Simulation summary

[HSE06] iron silicide Fe₁₃Si₂ in C2/m, No. 12: density of states within about 0.4 eV of the Fermi level = 0.320 states/eV per atom, spin polarisation near the Fermi level = -25.46 %, largest spin moment on one atom = 2.918 μB
[evGW0@r²SCAN] YC₃O₆H₃ in R3m, No. 160: theoretical widest gap near the Fermi level = 7.627 eV, theoretical gap between filled and empty levels = 7.627 eV